DFT results

Pt(111) (clean surface), surface Pt atom (bonded to 9 Pt, and to N of the adsorbate; 0.2 Å above the adsorbate-free surface's top heavy atom) beside intact adsorbed pyridine, coverage 0.94 per nm²
functional: RPBE ΔSCF on r2SCAN+rVV10 geometries
remark: its lab check passed, but had no case like this
Pt 4f7/2 binding energy (referenced to the Fermi level, calibrated to one measured line): 71.14 eV
Pt 4f7/2 chemical shift referenced to the substrate's own Pt 4f7/2 line: 0.08 eV